Computed values

| Compound | Symmetry | System | Functional | Remark | Result | experimental value |
|---|---|---|---|---|---|---|
| Al1 Nb4 | Fmmm | +1.5% uniaxial strain along [001] | LDA | - | calculated band-gap energy 0.00 eV | - |
| NiAs-type BaO | P63/mmc | - | PBEsol | - | lowest photon energy hν with α ≥ 10 μm⁻¹ 3.696 eV; reflectance at 589 nm 16.11 %; real refractive index (589 nm) 2.341; optical extinction coefficient at a wavelength of 589 nm 0.000; real refractive index (193 nm) 2.445 | BaO (Fm-3m): refractive index 1.98 (at 589.3 nm, 293 K) |
| Ni1 Ru2 Ti1 | P4/mmm | - | r²SCAN | - | ρ 9.735 g cm⁻³; mean NN distance 2.638 Å; lattice parameter a 3.784 Å; unit-cell edge length c 3.677 Å; ⟨d$_{NN}$⟩ (Ti site, 12-fold coordination) 2.651 Å | - |
| AlIn2GaP3Sb | Pm | -0.8% biaxial strain in the (001) plane | SevenNet-l3i5 (machine-learned potential) | - | cell volume per atom 25.4 A^3/atom | - |
| Co3 Si1 | Pm$\bar{3}$m | - | r²SCAN | - | formation energy from the elements -0.15 eV atom⁻¹ | - |
| Au1 Ga4 Zn5 | R$\bar{3}$m | - | HSE06 | doubtful: it includes the strain energy of another functional's geometry | formation energy from the elements 0.00 eV atom⁻¹ | - |
| ordered Ba$_{0.5}$Ca$_{0.5}$Si$_2$ | P6/mmm | - | LDA | - | density of states N(E) averaged over approximately E$_F$ ± 0.4 eV 0.496 states/eV per atom | - |
| SbPbF7 | P-1 | at 2 GPa | rVV10 | - | cell volume per atom 13.5 A^3/atom | - |